Calculated properties

the gas-phase dissociative ionization e⁻ + MoO2Cl(OEt) → MoO2Cl + OEt⁺ (rearranged) + 2 e⁻ was studied in ωB97M-V//ωB97X-D3(BJ) (remark: not checked against measurements), where its thermodynamic threshold energy at 0 K equals 10.34 eV.
Within CCSD(T)//ωB97X-D3(BJ), the gas-phase ion-pair formation e⁻ + Al(SiMe3)Cl2 → AlCl2⁻ + SiMe3⁺ + e⁻ (remark: not checked against measurements) is found to have a thermodynamic threshold energy at 0 K of 7.04 eV.